Computed values

AuMg4As3 (space group P-6m2, #187) was studied in revPBE, where its V/N equals 23.2 Å³/atom.
Within GW (G0W0@PBE), cubic BaTiO3 (space group Pm-3m, #221) (uniaxially strained by +1.5% along [111]) is found to have a calculated minimum vertical band gap of 3.124 eV. As measured, unstrained BaTiO3 (Pm-3m) has a band gap of 3.41 eV (thermal gap from high-temperature equilibrium conductivity (above 600 C), conductivity minimum vs PO2).